Computed values

tetragonal LaCu2Ge2 (I4/mmm, no. 139), Ru(Cu) center, site fraction 1/10 by PBE → density of electronic states g(E) within roughly 0.4 eV on either side of the Fermi level 0.369 states/eV per atom
monoclinic YCBr (C2/m, no. 12), neutral Br(C) center, cell size N_atoms = 24 by PBE+D3(BJ) → density of electronic states g(E) within roughly 0.4 eV on either side of the Fermi level 0.224 states/eV per atom
Si7C2Ge5 (R3m), Bi substituting for Ge (site 4 of 5), 1 in 15 by LDA → density of electronic states g(E) within roughly 0.4 eV on either side of the Fermi level 0.147 states/eV per atom
cubic TiNbCo4 (F-43m, no. 216), neutral H(i) center, cell size N_atoms = 24 by PBE → density of electronic states g(E) within roughly 0.4 eV on either side of the Fermi level 1.446 states/eV per atom, spin polarisation in the vicinity of the Fermi level -12.30 %, maximum site-projected spin moment 0.491 μB
tetragonal K2PdH4 (I4/mmm, no. 139), neutral V(H) center (2-fold site), cell size N_atoms = 35 by PBE → density of electronic states g(E) within roughly 0.4 eV on either side of the Fermi level 0.191 states/eV per atom
orthorhombic CoNi4Si10 (Immm, no. 71), Cu(Ni) center (site 1 of 2), x_Cu = 25% by PBE+rVV10L → density of electronic states g(E) within roughly 0.4 eV on either side of the Fermi level 0.288 states/eV per atom
orthorhombic VNbO4 (Imm2, no. 44), F(O) center (next to 1 Nb and 2 V), x_F = 25% by vdW-DF-cx (remark: doubtful: the average over energy may be far from the value at the Fermi level itself, and can even change the other way) → density of electronic states g(E) within roughly 0.4 eV on either side of the Fermi level 0.280 states/eV per atom, spin polarisation in the vicinity of the Fermi level 31.36 %
monoclinic Mo3Al3SiGe2 (C2, no. 5) by LDA → density of electronic states g(E) within roughly 0.4 eV on either side of the Fermi level 0.471 states/eV per atom
tetragonal TiRuO4 (P-42_1m, no. 113) by revTPSS → density of electronic states g(E) within roughly 0.4 eV on either side of the Fermi level 0.503 states/eV per atom
monoclinic HfPtTe4 (C2/m, no. 12) by LDA → density of electronic states g(E) within roughly 0.4 eV on either side of the Fermi level 0.457 states/eV per atom
hexagonal Li2CuP (P6_3/mmc, no. 194), Mg(Li) center, site fraction 1/16 by PBEsol → density of electronic states g(E) within roughly 0.4 eV on either side of the Fermi level 0.086 states/eV per atom
BaAl4 (I4/mmm), under +1.5% of biaxial strain in the (001) plane by LDA → density of electronic states g(E) within roughly 0.4 eV on either side of the Fermi level 0.291 states/eV per atom
hexagonal Nb4C2PS (P-6m2, no. 187), O(C) center, (0001)-oriented, in-plane biaxial strain of +2.4%, 1 of 8 sites doped by RPBE → density of electronic states g(E) within roughly 0.4 eV on either side of the Fermi level 0.435 states/eV per atom
GeSi8C3 (P3m1) by PBE+D3 → density of electronic states g(E) within roughly 0.4 eV on either side of the Fermi level 0.207 states/eV per atom
trigonal ordered PtSe1.5Te0.5 (P3m1, no. 156) by LDA → density of electronic states g(E) within roughly 0.4 eV on either side of the Fermi level 0.334 states/eV per atom
trigonal Pd2AgSn2 (P3m1, no. 156), neutral Sn(Pd) center (next to 3 Ag, 3 Pd and 5 Sn), cell size N_atoms = 30 by PBEsol → density of electronic states g(E) within roughly 0.4 eV on either side of the Fermi level 0.327 states/eV per atom
monoclinic HfZr2TiSi4 (Pm, no. 6) by r2SCAN+SOC → density of electronic states g(E) within roughly 0.4 eV on either side of the Fermi level 0.307 states/eV per atom
rhombohedral Hf2CN (R-3m, no. 166), neutral V(C) center, cell size N_atoms = 28 by revTPSS → density of electronic states g(E) within roughly 0.4 eV on either side of the Fermi level 0.247 states/eV per atom
cubic Pt3Al7 (Im-3m, no. 229) by LDA+SOC (remark: doubtful: the k-mesh, or the interpolation on it, may be too coarse) → density of electronic states g(E) within roughly 0.4 eV on either side of the Fermi level 0.265 states/eV per atom
cubic ZrNi4Zn (F-43m, no. 216), neutral Zr(Zn) center, cell size N_atoms = 24 by LAK → density of electronic states g(E) within roughly 0.4 eV on either side of the Fermi level 0.660 states/eV per atom
cubic Rh (Fm-3m, no. 225) by PBEsol → density of electronic states g(E) within roughly 0.4 eV on either side of the Fermi level 1.452 states/eV per atom
hexagonal Nb4AlC3 (P6_3/mmc, no. 194) by r2SCAN → density of electronic states g(E) within roughly 0.4 eV on either side of the Fermi level 0.307 states/eV per atom
hexagonal Mo2Ni3P (P6_3/mmc, no. 194) by LDA → density of electronic states g(E) within roughly 0.4 eV on either side of the Fermi level 0.849 states/eV per atom
trigonal WZr3S2Se6 (P3m1, no. 156), neutral V(Se) center (site 3 of 6), cell size N_atoms = 36 by rVV10 → density of electronic states g(E) within roughly 0.4 eV on either side of the Fermi level 0.361 states/eV per atom